First-principles data

Compound	System	Theory	Remark	Transferred electron density Δn (bottom layer → top layer) [×10¹² cm⁻²]
Janus MoSSe homobilayer with atomic sequence S-Mo-Se-Se-Mo-S and stacking sequence AbA BcB from bottom to top	under a vertical pressure of 4 GPa, sites lettered from the bottom, anions in capitals	r2SCAN+rVV10	not checked against measurements	2.59